Ge3Si in P-4m2 by PBEsol → cell volume per atom 22 Å3/atom